First-principles data

## clean distorted cubic-phase TaN(100), reaction BuSH → SBu* + H* (by S-H scission, with the H going to the surface's N; BuSH = butanethiol), 1.54 nm² of surface per supercell
r2SCAN+rVV10 results
remark: a structure isn't fully relaxed; its electronic state is in doubt; the ideal slab's distortion is peculiar to this cell
length of the new H-N bond in the product: 1.04 Å

## bare TiN(100), reaction Y(MeCp)3 → C18H20Y* + H* (by C-H scission, with the H going to the surface's N; Y(MeCp)3 = tris(methylcyclopentadienyl)yttrium), 1.16 nm² cell
r2SCAN+rVV10 results
length of the new H-N bond in the product: 1.03 Å